DFT results

Formula  Space group  Functional  Bulk modulus [GPa]
ZrNbN2  Pmma  PET-OMat-S (machine-learned potential)  265
Al5SbPAs3  Cm  GFN1-xTB (tight binding)  69